Simulation summary

1. Ni6SiGe (Fm-3m): DFT (r2SCAN) B0 225 GPa
2. TaTlF6 (R-3m), (11-20) face, 3.9 Å thin film: hybrid DFT (HSE06) ionization potential (IP) 9.5 eV